Computed values

* initially bare InP(110), after adsorbing 12.2 H per nm², removal of one surface atom as InH3(g), 1.47 nm² cell: HSE06//r²SCAN+rVV10 (remark: not checked against measurements; a rebuilt layer, which a real surface needn't reach; an upper bound) E_removal (easiest site found, any ligands from the surface) 2.85 eV
* gaseous Sc(NH2)2, name: diamidoscandium: ωB97M-V//ωB97X-D3(BJ) Sc 4s contribution to the hole orbital after ionisation without geometry relaxation 59 %, Sc 3d contribution to the hole orbital after ionisation without geometry relaxation 24 %, weight of the vertical-ionisation hole orbital outside the span of the occupied free-atom shells 15 %, rms radius of the hole orbital for vertical ionization 1.8 Å
* bare Cu(111) slab, C atom (in CH3; bonded to 3 H, and to 3 Cu of the surface; one of 2 alike) of reacted InMe3 (split into CH3In (on Cu) and 2 × CH3 (on Cu)), coverage 1.14 per nm²: r²SCAN ΔSCF on r²SCAN+rVV10 geometries (remark: its lab check passed, but had no case like this; other products may be lower) C 1s core-level binding energy relative to E_F (calibrated against one experimental peak) 283.72 eV
* the reaction CH3NC(CH3)NCH* → CH3NC(CH3)N* + CH* on Al-terminated RuAl(100): RPBE//rev-vdW-DF2 (remark: not checked against measurements; the program warned about an electronic state) Δ_rE for separately adsorbed species -0.37 eV
* gas-phase dissociative ionization e⁻ + PH2(OSiMe3) → PH2⁺ + OSiMe3 + 2 e⁻: r²SCAN-D4//ωB97X-D3(BJ) (remark: not checked against measurements) thermochemical reaction threshold ΔE(0 K) 13.82 eV
* NO adsorbed on N-terminated ε-TaN(10-11): optB88-vdW//rev-vdW-DF2 (remark: the same calculation in rev-vdW-DF2 missed its lab check on binding energies) ΔG of adsorption at 200 °C and a pressure of 10 Pa, harmonic adsorbate model -3.19 eV, ΔG of adsorption at 300 °C and a pressure of 10 Pa, harmonic adsorbate model -2.93 eV, ΔG of adsorption at 400 °C and a pressure of 10 Pa, harmonic adsorbate model -2.67 eV
* amorphous In-Ga-Zn-O (In:Ga:Zn = 1:3:2), O atom (bonded to 2 Ga and 1 Zn; 2.68 Å from the defect) at an O vacancy holding one H (charge +1; as H on metal; the missing O was bonded to 1 In, 1 Ga and 2 Zn; nearest metals Ga at 1.7 Å, Zn at 2.1 Å, Zn at 2.3 Å, In at 2.8 Å and Ga at 3.5 Å): r²SCAN (remark: such values missed their lab check; a learned potential made the glass) ¹⁷O quadrupolar coupling constant C_Q 5.01 MHz, electric-field-gradient (EFG) asymmetry η 0.51
* polar orthorhombic (Pca21) Hf0.5Zr0.5O2 with Ca on 3.12% of the cation sites and compensating vacancies on 1.56% of the O sites, (001) film at -2% biaxial strain, one quasi-random Zr16Hf15CaO63 cell, single domain, axis 1 the long one and 3 along the polarization as counted from fluorite: r²SCAN+rVV10 (remark: functionals disagree widely) clamped-ion contribution to the piezoelectric constant e33 0.64 C/m2, piezoelectric tensor component e33, internal-displacement contribution -1.45 C/m2
* BO* + * → B* + O* on Al-terminated θ-CuAl2(001), with * a surface site: RPBE//rev-vdW-DF2 barrier height from the adsorbed reactant to the transition state 0.78 eV
* gas-phase reaction CoI3 → CoI2 + I: a collision-limit estimate on PBE0-D3(BJ) (remark: not checked against measurements; a ground state's spin is unsure; spin-orbit coupling is treated only roughly) upper bound on log10(k∞/s⁻¹) at 200 °C 5.1, upper bound on log10(k∞/s⁻¹) at 300 °C 6.8, upper bound on log10(k∞/s⁻¹) at 400 °C 8.1
* amorphous TiO2 with 4.1 OH per nm², reaction O-H* + HfCl4 → O-HfCl3* + HCl at a full inhibitor layer of butanethiol (bound by BuSH + OH* → C4H9S* + H2O; 2.7 per nm²), 1.46 nm² cell, gas at 10 Pa: transition-state theory on optB88-vdW//r²SCAN+rVV10 (remark: not checked against measurements; one patch of a glass that a learned potential made; with estimated vibrations) Arrhenius activation energy for desorption of the gaseous product at 250 °C 0.56 eV, log10 of the desorption rate constant of the gaseous product in s⁻¹ at 250 °C 10.4
* a free-standing (112) film of 8 cation layers cut from tetragonal (P42/nmc) HfO2, indexed on a 3.6 × 3.6 × 5.2 Å cell, with 5 H2O taken up on each face per 36 Å² cell: PBEsol on r²SCAN+rVV10 geometries (remark: not checked against measurements; the film left that phase as it relaxed, and what it became depends on the search; some molecules are loosely bound and turn easily; sensitive to the arrangement of H) magnitude of the vacuum-level offset between the two faces 0.01 eV
* interstitial O2 molecule in a-InGaZnO of composition In:Ga:Zn = 1:1:4, at a site beside a void where it rests at charge 0 as a triplet O2 molecule, with O bonded to Zn at 2.41 Å, and O bonded to Zn at 2.22 Å, Fermi level at the conduction band minimum, against O2 gas: HSE06 (relaxed in HSE06) (remark: a learned potential made the glass; not checked against measurements, and a related check on crystals missed; without dispersion; one site in one model) ΔE_f (charge 0) 0.74 eV, ΔE_f (charge -1) -0.17 eV, ΔE_f (charge -2) -0.14 eV
* clean C54-TiSi2(001), reaction HfCp(NMe2)3 → Hf(NMe2)3* + C5H5* (HfCp(NMe2)3 = (cyclopentadienyl)tris(dimethylamido)hafnium), 1.57 nm² cell: RPBE//r²SCAN+rVV10 (remark: r2SCAN+rVV10 missed its lab check on barriers; a higher saddle may lie on the way; the adsorbed molecule has a nearly broken bond; the slab has a lower form) reaction barrier from the adsorbed state 0.29 eV
* bare Al(111) slab, surface Al atom (bonded to 9 Al, and to Cl and Mo of the adsorbate; 0.1 Å above the adsorbate-free surface's top heavy atom) beside the adsorbed product of the step MoOCl4 → MoOCl3* + Cl*, coverage 0.91 per nm²: r²SCAN on r²SCAN+rVV10 geometries (remark: the product may have lower forms) net Bader charge of the aluminum atom in the ground state 0.31 e, net Bader charge of the core-ionized aluminum atom, core-hole charge included -1.09 e
* atomic H adsorbed on AlN(10-10), with one NH2 on each top Al and one H on each top N, coverage 1.08 per nm²: r²SCAN+rVV10 (remark: a self-trapped state could be lower) net Bader charge of the adsorbate 0.26 e, vacuum level shift upon adsorption 0.97 eV, absolute net spin population of the adsorbate from Hirshfeld analysis 0.10 Bohr magnetons
* isolated neutral Ne–Tc atom pair, lowest electronic state found, the interaction energy over the bare nuclei's repulsion: scalar-relativistic r²SCAN (remark: not checked against measurements; r2SCAN's free Tc atom has a configuration that isn't the lowest in CCSD(T)) screening function at an interatomic distance of 2.4 Å 0.000109, screening function at an interatomic distance of 2.6 Å 5.87e-05, screening function at an interatomic distance of 2.8 Å 3.05e-05
* H interstitial in an amorphous In-Ga mixed oxide (In:Ga = 2:1 by moles of metal), charge -1, with H bonded to In at 1.76 Å, In at 2.22 Å, and 2.16 Å from the nearest O: r²SCAN (remark: a learned potential made the glass; this method's wavenumbers just missed their lab check) highest-frequency H vibrational mode (harmonic) 1729 1/cm, Bader charge on H -0.45 e
* β-phase Si3N4 (0001) surface functionalized with NH2 at 6.0 groups/nm² and NH at 6.0 groups/nm², etch step (*N)2(*NH)Si(SH) + HF(g) → (*N)2SiF(SH) + *NH2 (HF breaking the Si-N back bond (to *NH)), 1.50 nm² cell: rev-vdW-DF2//r²SCAN+rVV10 (remark: r2SCAN+rVV10 missed its lab check on barriers) activation energy E_a with respect to the adsorbed reactant state 2.09 eV, energy of the transition state with respect to the infinitely separated reactants 1.40 eV, reverse barrier from an intermediate 0.94 eV
* lanthanum-doped wurtzite Al0.75Sc0.25N (4.17% of cation sites), stress-free, one quasi-random Al34Sc12La2N48 cell, single domain: r²SCAN+rVV10 clamped-ion contribution to the piezoelectric constant e33 -0.55 C/m2, piezoelectric tensor component e33, internal-displacement contribution 2.60 C/m2, elastic stiffness coefficient C33, clamped-ion contribution 379 GPa
* isolated Nb⁰–Nb⁰ atom pair, lowest electronic state found, spin-unrestricted: scalar-relativistic r²SCAN net number of unpaired electrons at 1.5 Å 0.00, net number of unpaired electrons at 1.6 Å 0.00, net number of unpaired electrons at 1.8 Å 2
* an O vacancy near the interface of amorphous HfO2 on amorphous Al2O3, 1.9 Å into the amorphous Al2O3 from interface 2, at a site bonded to 3 Al + 1 Hf: HISS (remark: one site in one model; a metastable level in HSE06; a nearby site is lower; a lower state of another sort isn't counted; not converged with the cell's size; a lower structure may be missing; the same calculation in HSE06 missed its lab check) E(+2/+1) − E_V, with E_V of amorphous HfO2 5.10 eV
* Cu2Sb in P4/nmm: PBEsol + Boltzmann transport (remark: the same calculation in r2SCAN missed its lab check) phonon-limited electrical resistivity along a at 673 K 19.6 micro-ohm cm, c-axis phonon-limited resistivity at 673 K 23.6 micro-ohm cm, phonon-limited electrical resistivity at 673 K, averaged over directions 20.8 micro-ohm cm
* monoclinic gallia, Sn at the Ga position (Sn(Ga)), octahedral Ga site, charge +1, no free-carrier scattering, 1e20 defects/cm³, averaged over directions: PBEsol (partly with r²SCAN force constants) + T-matrix and Boltzmann transport (remark: the same calculation in r2SCAN missed its lab check on dopants that give free carriers; the defect's scattering is probably a little low) LTC at 300 K with a 20 nm boundary MFP 5.54 W m-1 K-1, LTC at 300 K with a 100 nm boundary MFP 8.90 W m-1 K-1, LTC at 300 K with a 1000 nm boundary MFP 13.3 W m-1 K-1